{"compound": "Zr2NiSi3", "space_group": "Fmmm, No. 69", "system": "Ta atom occupying a Zr lattice site (next to 2 Ni and 10 Si), 1-in-8 replacement", "method": "OFR2", "density of states within about 0.4 eV of the Fermi level [states/eV per atom]": 0.298}
{"compound": "Ba3AlN3", "space_group": "P6_3/m, No. 176", "method": "r2SCAN", "lattice constant a [Å]": 8.152, "lattice constant c [Å]": 5.636}
{"compound": "ordered MoSe0.5S1.5", "space_group": "Pm, No. 6", "system": "sheet, N = 3 layers", "method": "LDA", "remark": "doubtful", "ionization energy [eV]": 5.94}
{"compound": "CaPt7Bi2P2", "space_group": "I4/mmm", "system": "neutral Ca-on-Bi antisite, 24-atom cell", "method": "HSEsol", "density of states within about 0.4 eV of the Fermi level [states/eV per atom]": 0.298}